First-principles data

orthorhombic ordered PbSe$_{0.375}$Te$_{0.625}$ [Pmm2], neutral lead vacancy defect (Vac$_\text{Pb}$) (site 1 of 6), pure-element reservoirs, 32-atom supercell
functional: GGA-PBEsol
formation energy: 2.02 eV